Computed values

The reaction Si-N + HBr → Si-Br + H-N of one molecule with one Si-N bond in Si<sub>36</sub>N<sub>22</sub>C<sub>28</sub>H<sub>54</sub> model of a-SiCN:H at 39 at% H (single reaction site chosen for low E<sub>product</sub>, 1.79 Å bond, first shell of attacked Si: 4 N, of leaving N: 3 Si, θ at N = 112° and 127° relative to the bond) was studied in r2SCAN on r2SCAN+rVV10 geometries (remark: not checked against measurements; the glass is a bond-switching model), where its E(pre-reaction complex) − E(empty glass) − E(free molecule) equals -0.09 eV.